Within r2SCAN+rVV10, the etch step (*O)3Si(CH3) + OH(g) → (*O)3Si(CH2•) + H2O(g) (OH• taking H) on hydroxylated α-cristobalite SiO2(101) (4.9 OH/nm², single silanols) (lateral cell size: 1.63 nm²) is found to have a vacuum-aligned HOMO level of the starting slab of -7.98 eV, a lowest unoccupied level of the slab relative to the vacuum level before reaction of -1.35 eV and a Δμz per cell (TS − initial surface, z pointing out of the surface) of -0.23 e Å.